Within strained cells' levels (r2SCAN, without spin-orbit coupling), half-Heusler YNiBi (space group F-43m) (temperature: 300, bands: hse06, carriers: holes, doping: 19) is found to have a holes' deformation potential of 2.2 eV.